Calculated properties

Within RPBE//r2SCAN+rVV10, the etch step (*Si)2(*SiH)GeH + H2O(g) → (*Si)2GeH(OH) + *SiH2 (H2O breaking the Ge-Si dimer bond) on Si0.5Ge0.5(100)-(2×1), with one H on each dimer atom (at a site where one Ge atom starts bonded to H at 1.54, Si at 2.40, Si at 2.41, Si at 2.44 Å, 1.22 nm² cell) (remark: not checked against measurements; one random arrangement of the alloy) is found to have a binding energy of the reactant on the surface before reaction (negative if bound) of 0.09 eV and a reaction energy ΔEr from the isolated reactants to the product of 0.42 eV.